With LAK ΔSCF on r²SCAN geometries, we obtain for an In atom (with a share of the trapped electrons; neighbours O at 2.09, 2.18, 2.23 and 2.28 Å; nearest metal Zn at 2.81 Å; 1.86 Å from the defect) at an O vacancy (charge 0; the missing O was bonded to 2 In and 1 Zn; nearest metals Zn at 1.6 Å, In at 1.9 Å, In at 1.9 Å, Ga at 3.3 Å and Zn at 3.6 Å) in a-InGaZnO4 (cooling rate 3 K/ps) (remark: not checked against measurements; a learned potential made the glass) an In 3d binding energy relative to the average for indium in the defect-free film of -0.06 eV.